{"formula": "PbMg7Ni16O32", "sg": "C2", "xc": "r2SCAN+U", "modulus of rigidity (G) [GPa]": 58, "E [GPa]": 156}
{"formula": "Sc2Zr3N4", "sg": "P-3m1", "xc": "PBEsol", "remark": "the magnetic order is undecided", "maximum on-site magnetic moment [Bohr magnetons]": 0.05, "saturation magnetization [T]": 0.04, "absolute value of the spin polarization at EF [%]": 32}